First-principles data

- α-cristobalite SiO2(101) surface with 4.9 single silanol groups per nm², Ga atom (in C4H10GaO3; bonded to O and C, and to 2 O of the surface) of the adsorbed product of the step O-GaEt2* + O3 → O-GaEt(OOOEt)* (earlier: GaEt3 binds at O-H and loses Et as C2H6), θ = 0.61 nm⁻²: r2SCAN+rVV10 (remark: the product may have lower forms) Ga–O bond length 1.85 Å, Ga–C bond length 1.94 Å, min. Ga-O bond length (to surface) 1.82 Å, maximum bond length r_max(Ga–O_surf) 2.14 Å, z coordinate relative to the highest non-hydrogen atom of the slab without adsorbate 1.0 Å